diffusion Monte Carlo on cohesion (with LDA's fixed nodes) run on matlockite-type SrClF [P4/nmm] finished: cohesive energy by diffusion Monte Carlo = 4.91 eV per atom
diffusion Monte Carlo on cohesion (with LDA's fixed nodes) run on Rb₂Mg(H₂P₂O₇)₂·2H₂O [P-1] finished: cohesive energy by diffusion Monte Carlo = 4.57 eV per atom
diffusion Monte Carlo on cohesion (with LDA's fixed nodes) run on antifluorite Na₂Te finished: cohesive energy by diffusion Monte Carlo = 2.70 eV per atom [experiment: cohesive energy = 2.52 eV per atom (heats of formation)]
diffusion Monte Carlo on cohesion (with LDA's fixed nodes) run on SrSiF₆ [R-3m] finished: cohesive energy by diffusion Monte Carlo = 5.30 eV per atom